β-Si3N4(0001) with 6.0 NH2 and 6.0 NH per nm², band of the scissor of NH2 bonded to Si (3 modes per cell) at the reacting site before the step N-H* + RuCp2 → N-Ru(C5H5)* + CpH, 1.5 nm² cell | GGA-PBEsol (remark: not checked against measurements) | IR intensity per cell from the dynamic dipole normal to the surface: 88 km/mol